{"formula": "Cu₄PS", "sg": "P4/mmm", "xc": "r2SCAN meta-GGA", "net magnetization [μB/atom]": 0.00}